Crystal & Case & Theory & Remark & Relaxation energy in charge state +2, from the equilibrium geometry of charge state +1 [eV] & Huang–Rhys factor in charge state +2, starting from the geometry of charge state +1 & Effective phonon frequency ħΩ for charge state +2 in the +2/+1 configuration coordinate diagram [meV] & Relaxation energy in charge state +1, from the equilibrium geometry of charge state +2 [eV] & Huang–Rhys factor in charge state +1, starting from the geometry of charge state +2 & Effective phonon frequency ħΩ for charge state +1 in the +2/+1 configuration coordinate diagram [meV] \\
\hline
baddeleyite-type hafnium dioxide & nitrogen–vacancy defect pair (N$_\text{O}$–Vac$_\text{O}$), 3-fold Hf-coordinated O site (mean distance 2.08 Å) and 3-fold Hf-coordinated O site (mean distance 2.08 Å), total magnetic moment 1 μB for q = +2 and 0 μB for q = +1, metastable configuration for q = +1 & HISS & one charge is never the lowest (negative U); such values missed their lab check & 1.30 & 39 & 28 & 1.31 & 37 & 31 \\